Cs$_2$Mo$_3$As$_3$ (11$\bar{2}$0) [P$\bar{6}$m2, hexagonal], 2 As termination above Cs by r²SCAN+rVV10 -> outer atoms move out from slab middle (As) 0.08 Å
Ag2S2O7 [P-1], (001) surface, ending in O over Ag by r²SCAN -> outer atoms move out from slab middle (O) -0.02 Å
SrGe$_2$B$_2$O$_8$ (100) [Pnma, orthorhombic], O (out of 3 O) termination above 2 B, 2 O (out of 3 O) and 2 O by r²SCAN -> outer atoms move out from slab middle (O) -0.24 Å
cubic perovskite SrCrO3 [Pm-3m], (110) surface, ending in half a plane of O over SrCrO by r²SCAN -> outer atoms move out from slab middle (O) -0.25 Å